First-principles data

compound & system & method & remark & result \\
\hline
methylated amorphous SiO2 (a model of SiOCH), with 2.8 Si-CH3 and 1.4 OH per nm², carrying the product of O-H* + Ru(EtCp)(NC4H4) → O-Ru(EtCp)* + pyrrole & reaction Ru(EtCp)* + H2 → RuH(EtCp)* + H* (with that H on an atom that held the fragment), 1.45 nm² slab cell, gas phase at 10 Pa & transition-state theory on ωB97M-V//r2SCAN+rVV10 & not checked against measurements; one patch of a glass that a learned potential made; the product can fall back, so it assumes a further step that takes 1 s; the reference surface relaxed to a lower form; the slab may have a lower form & log10 of the net rate per site in s⁻¹ at 150 °C, ignoring competing reactions -15.5; log10 of the net rate per site in s⁻¹ at 250 °C, ignoring competing reactions -14.5; log10 of the net rate per site in s⁻¹ at 350 °C, ignoring competing reactions -13.8; log10 of the net rate per site in s⁻¹ at 450 °C, ignoring competing reactions -13.3 \\
clean TiN(100) & reaction [CHO2]* + Mo(CO)6 → [CHO2]Mo(CO)5* + CO at a full inhibitor layer of HCOOH (bound by HCOOH → CHO2* + ½ H2; 5.6 per nm²), less one molecule per cell,, simulation cell cross-section 1.78 nm² & r2SCAN+rVV10 & not checked against measurements; from a constrained structure, not a true saddle & transition-state energy relative to the separated reactants 0.67 eV \\
Cu (111), bare & reaction AlHMe2 → AlMe2* + H* (AlHMe2 = hydridodimethylaluminium) at a full inhibitor layer of aniline (bound by aniline → C6H6N* + ½ H2; 5.4 per nm²), 1.48 nm² slab cell, gas phase at 10 Pa & transition-state theory on r2SCAN+rVV10 & not checked against measurements; a lower path may exist; an inhibitor lifts off the surface, over an unknown barrier; from a constrained structure, not a true saddle; includes a rearrangement of the surface; other bonds change too; the inhibitors move aside, over an unknown barrier; the top may be a constrained point on the way into the layer; with estimated vibrations & log10 of the reverse rate constant in s⁻¹ at 250 °C 5.5 \\
Ru (0001), bare & reaction C6H9* + H2 → BuCCH + H* at a full inhibitor layer of 1-hexyne (bound by BuCCH → C6H9* + ½ H2; 6.3 per nm²), 1.57 nm² slab cell, gas phase at 10 Pa & transition-state theory on r2SCAN+rVV10 & this method missed its lab check on layers' densities and losses; a higher saddle may lie on the way; a lower path may exist; the loss may only thin the layer & log10 of the net rate per site in s⁻¹ at 150 °C, ignoring competing reactions -12.5; log10 of the net rate per site in s⁻¹ at 250 °C, ignoring competing reactions -9.6; log10 of the net rate per site in s⁻¹ at 350 °C, ignoring competing reactions -7.5; log10 of the net rate per site in s⁻¹ at 450 °C, ignoring competing reactions -6.0 \\
W (110), bare & WOCl4 adsorbed on a full inhibitor layer of butanethiol (bound by BuSH → C4H9S* + ½ H2; 6.1 per nm²), less one molecule per cell,, simulation cell cross-section 1.48 nm² & r2SCAN+rVV10 & not checked against measurements; it binds more strongly between the inhibitors; the adsorbed precursor is ionized, so this holds only at about one per cell; the reference layer relaxed to a lower form & adsorption energy of the intact molecule, negative when bound -1.77 eV \\
bare Ru(0001) compared with amorphous SiO2 with 4.1 F per nm² & initial uptake of bis(cyclopentadienyl)ruthenium with no inhibitor, P_prec = 10 Pa & transition-state theory on rev-vdW-DF2//r2SCAN+rVV10 (no better than guessing on published processes) & this method missed its lab check on sticking probabilities; first steps on ideal surfaces, not a film's selectivity; one patch of a glass that a learned potential made; the limits are for a further step that takes 1 s or no time; the slab has a lower form; this approach missed its lab check on selectivity; uptake on Ru(0001) may be too high & lower limit of log10 of the uptake rate on ruthenium (0001) over that on fluorinated SiO2 at 150 °C 38.5; lower limit of log10 of the uptake rate on ruthenium (0001) over that on fluorinated SiO2 at 250 °C 31.8; lower limit of log10 of the uptake rate on ruthenium (0001) over that on fluorinated SiO2 at 350 °C 27.3; upper bound of lg(r(Ru(0001))/r(F-terminated SiO2)) at T = 150 °C 49.7; upper bound of lg(r(Ru(0001))/r(F-terminated SiO2)) at T = 250 °C 43.3; upper bound of lg(r(Ru(0001))/r(F-terminated SiO2)) at T = 350 °C 38.9 \\
clean distorted cubic-phase TaN(100) & Mo(C6H6)2 adsorbed, simulation cell cross-section 1.54 nm² & transition-state theory on optB88-vdW//r2SCAN+rVV10 & not checked against measurements; a lower, reacted state exists; a structure isn't fully relaxed; its electronic state is in doubt; the ideal slab's distortion is peculiar to this cell & molecular desorption activation energy from the local Arrhenius slope at 250 °C 0.93 eV; log10 k_des (k_des in s⁻¹) for desorption of the intact molecule at 150 °C 5.5; log10 k_des (k_des in s⁻¹) for desorption of the intact molecule at 250 °C 7.6; log10 k_des (k_des in s⁻¹) for desorption of the intact molecule at 350 °C 9.0; log10 k_des (k_des in s⁻¹) for desorption of the intact molecule at 450 °C 10.0 \\
adsorbate-free (111) surface of CoSi2 whose outermost trilayer is Si-Co-Si & MoO2Cl2 adsorbed on a full inhibitor layer of aniline (bound by aniline → C6H6N* + H*; 3.6 per nm²), simulation cell cross-section 1.10 nm² & transition-state theory on optB88-vdW//r2SCAN+rVV10 & not checked against measurements; with estimated vibrations & molecular desorption activation energy from the local Arrhenius slope at 400 °C 0.59 eV; log10 k_des (k_des in s⁻¹) for desorption of the intact molecule at 250 °C 10.7; log10 k_des (k_des in s⁻¹) for desorption of the intact molecule at 400 °C 12.0; log10 k_des (k_des in s⁻¹) for desorption of the intact molecule at 550 °C 12.8 \\